Calculated properties

[DFT-PBEsol] Ti₃CrC₄ (R3̄m, rhombohedral): net moment = 0.02 μB/atom